Calculated properties

Within r2SCANh, La2ZnO4 in Pnma is found to have a calculated lowest direct bandgap of 4.13 eV, a crystallographic density D_x of 5.62 g/cc and an E_compound − E_competing phases of 40 meV atom⁻¹.
Sr3Sc4O9 in R3 was studied in DFT-HSE06, where its calculated lowest direct bandgap equals 5.17 eV, its crystallographic density D_x equals 4.46 g/cc and its E_compound − E_competing phases equals 37 meV atom⁻¹.
Experiment gives BaTiO3 (P63/mmc) a density of 5.806 g/cm³ (hexagonal). Experiment gives BaTiO3 (tetragonal, P4mm) a smallest direct gap of 3.05 eV (single crystal, 298 K, from k^2 extrapolation, optical absorption edge). Within DFT-HSE06, hexagonal BaTiO3 is found to have a calculated lowest direct bandgap of 3.36 eV, a crystallographic density D_x of 5.92 g/cc and an E_compound − E_competing phases of 5 meV atom⁻¹.
Within DFT-HSE06, CuScTe2 in C2/m is found to have a calculated lowest direct bandgap of 0.88 eV and a calculated SOC-corrected band gap of 0.48 eV.
Within DFT-HSE06, RbCaSb in P4/nmm is found to have a calculated lowest direct bandgap of 2.30 eV and a calculated SOC-corrected band gap of 2.09 eV.
When MgTiO3 (R-3) is measured, the band gap is 3.7 eV (298 K). lithium niobate-type MgTiO3 was studied in DFT-r2SCAN, where its calculated lowest direct bandgap equals 4.06 eV.
Within DFT-HSE06, Cu2GeSe2S in Imm2 is found to have a calculated lowest direct bandgap of 0.20 eV, a calculated SOC-corrected band gap of 0.18 eV, a crystallographic density D_x of 5.21 g/cc and an E_compound − E_competing phases of 35 meV atom⁻¹.
Within DFT-HSE06, CdSiN2 in Pna21 is found to have a calculated lowest direct bandgap of 3.39 eV and a calculated SOC-corrected band gap of 2.85 eV.
Within DFT-r2SCAN, SnIrO4 in P21/c is found to have a calculated lowest direct bandgap of 0.31 eV.
Within DFT-HSE06, CdZn3Te4 in R3m is found to have a calculated lowest direct bandgap of 1.88 eV and a calculated SOC-corrected band gap of 1.57 eV.
Within DFT-HSE06, Ca3Mg9Al8Si12O48 in C2 is found to have a calculated lowest direct bandgap of 7.08 eV.
Within DFT-HSE06, AlNbO4 in Pbcn is found to have a calculated lowest direct bandgap of 4.35 eV.
Within DFT-HSE06, Cd5OS4 in I-4m2 is found to have a calculated lowest direct bandgap of 1.74 eV.
Within DFT-HSE06, CaIn2GeN4 in I-42m is found to have a calculated lowest direct bandgap of 1.85 eV and a calculated SOC-corrected band gap of 1.80 eV.
Within DFT-HSE06, Suzuki-type Li6MgBr8 in Fm-3m is found to have a calculated lowest direct bandgap of 6.01 eV.
Within DFT-HSE06, CdZn2O3 in Cc is found to have a calculated lowest direct bandgap of 1.72 eV and a calculated SOC-corrected band gap of 1.72 eV.
PbPtS in P213 was studied in DFT-HSE06, where its calculated lowest direct bandgap equals 0.67 eV.
In experiments on MgSiO3 (enstatite, Pbca), the band gap is 8.8 eV (300 K, normal-incidence specular reflectance). high-temperature clinoenstatite (MgSiO3) in C2/c was studied in DFT-HSE06, where its calculated lowest direct bandgap equals 6.78 eV.
wurtsalt ZnZrN2 in P3m1 was studied in DFT-HSE06, where its calculated lowest direct bandgap equals 3.96 eV, its crystallographic density D_x equals 6.26 g/cc and its E_compound − E_competing phases equals -38 meV atom⁻¹.
Lu2TiO5 in Cmcm was studied in DFT-HSE06, where its calculated lowest direct bandgap equals 4.95 eV, its calculated SOC-corrected band gap equals 4.85 eV, its crystallographic density D_x equals 7.14 g/cc and its E_compound − E_competing phases equals 61 meV atom⁻¹.
Within DFT-HSE06, ZnInAsTe in R3m is found to have a calculated lowest direct bandgap of 0.94 eV.
Rb2Hg3Br8 in C2/m was studied in DFT-HSE06, where its calculated lowest direct bandgap equals 3.67 eV and its calculated SOC-corrected band gap equals 3.45 eV.
Within DFT-HSE06, NiAsSe3 in C2/m is found to have a calculated lowest direct bandgap of 1.47 eV.
Rb2NaCeBr6 in Fm-3m was studied in DFT-HSE06, where its calculated lowest direct bandgap equals 4.62 eV.
KDySe2 in R-3m was studied in DFT-HSE06 (remark: 4f levels left out), where its calculated lowest direct bandgap equals 3.58 eV.
ZnGa2SnP4 in I-42m was studied in DFT-r2SCAN, where its calculated lowest direct bandgap equals 1.68 eV.
PrSbO4 in P21/c was studied in DFT-HSE06 (remark: 4f levels left out), where its calculated lowest direct bandgap equals 4.11 eV and its calculated SOC-corrected band gap equals 4.08 eV.
Ca5Al2Si2N8 in Pbcn was studied in DFT-HSE06, where its calculated lowest direct bandgap equals 4.01 eV.
Within DFT-HSE06, Na2PdF5 in P21/c is found to have a calculated lowest direct bandgap of 3.19 eV and a calculated SOC-corrected band gap of 3.01 eV.
Nd4O4S3 in Amm2 was studied in DFT-HSE06 (remark: 4f levels left out), where its calculated lowest direct bandgap equals 3.25 eV.
CaMnGe2O6 in C2/c was studied in r2SCAN+U, where its calculated lowest direct bandgap equals 2.20 eV.
Within HSEsol, MnZr3(P2O7)4 in P1 is found to have a calculated lowest direct bandgap of 3.63 eV, a crystallographic density D_x of 3.08 g/cc and an E_compound − E_competing phases of 35 meV atom⁻¹.